crystal; symmetry; method; result
Bi₄Pb₂ZnHg; I4̄, #82; r2SCAN; density of electronic states g(E) within roughly 0.2 eV on either side of the Fermi level 0.201 states/eV per atom
CaY2SnC; P4/mmm; PBEsol; "elastic stiffness constant C33 153.4 GPa; elastic stiffness constant C44 55.22 GPa; free-carrier plasma energy averaged over all directions 1.531 eV; unscreened plasma energy in the basal plane 1.456 eV; c-axis unscreened plasma energy 1.671 eV; orientationally averaged ρλ figure of merit 95.86 10⁻¹⁶ Ω m²"